Simulation summary

G0W0 with the Wannier-Mott model (from r²SCAN) run on MoYB4 in Pbam, #55 (remark: with the binding by the Wannier-Mott model) finished: energy of the lowest direct exciton by G0W0 and the Bethe-Salpeter equation = 0.50 eV
G0W0 with the Bethe-Salpeter equation (from r²SCAN) run on Na2Se2O7 in P-1, #2 finished: energy of the lowest direct exciton by G0W0 and the Bethe-Salpeter equation = 5.00 eV, calculated binding energy of the exciton that the optical gap counts = 1.93 eV